crystal; case; method; remark; optical dielectric constant normal to the c-axis; high-frequency dielectric constant parallel to the c axis
wurtzite ZnO with Na on 16.7% of the cation sites and Ga on 16.7% of the cation sites; stress-free, one quasi-random Zn32Na8Ga8O48 cell; r²SCAN+rVV10; this method missed its lab check; 4.09; 4.17
(Mg, Zr)-codoped w-AlN with Mg on 16.7% and Zr on 16.7% of cation sites; film orientation (0001), -1% biaxial strain, Al32Mg8Zr8N48 simulation cell, one quasi-random structure; r2SCAN; the same calculation in r2SCAN+rVV10 missed its lab check; 4.90; 5.11